[DFT-HSE06] zinc-blende GaAs [F-43m], Mo on Ga's site, in its lowest form at each charge (remark: the spin is unsure; a charge isn't stable at this strain): CTL (0/-1) referenced to the valence band edge, cell volume changed hydrostatically by +1.5% = 1.243 eV, thermodynamic transition level 0/-1 above the valence band edge for +2% biaxial strain on (001), in the most stable defect orientation = 1.126 eV, (0/-1) charge transition level above the VBM at +1% strain under uniaxial stress along [110], most favorable defect orientation = 1.212 eV